DFT results

When Mg2ZnO3 [Cmcm] is calculated with HSE06, the computed band gap is 3.78 eV.

When GeSiS3 [P2_1/c] is calculated with HSE06, the computed band gap is 2.89 eV.

When the (1 1 1) face of ScCu6Si2 [P4/mmm] is calculated with r²SCAN, the E_surf is 1.55 J m-2.

We ran r2SCAN+rVV10, with faces that a learned potential relaxed and DFT didn't on Sr5In2Bi6 [Pbam] and found that its energy of formation of a 5 nm nanocrystal based on surface slabs optimised with an ML potential instead of DFT is -0.700 eV/atom.